DFT results

r²SCAN+rVV10 run on La2Bi2Th3O12 (I4/mmm) finished: net magnetic moment μ = 0.00 μB per atom
GGA-PBE run on Gd2InGe2 (P4/mbm) finished: mass density = 8.03 g/cm³, energy above the convex hull of competing phases = -18 meV/atom, cohesive energy of the solid = 4.16 eV per atom, DOS at the Fermi level = 0.58 per eV per atom
r²SCAN run on Pr2NiPtO6 (P21/c) finished: mass density = 8.53 g/cm³, energy above the convex hull of competing phases = -21 meV/atom
r²SCAN run on CrIrO4 (P-421m) finished: net magnetic moment μ = 0.25 μB per atom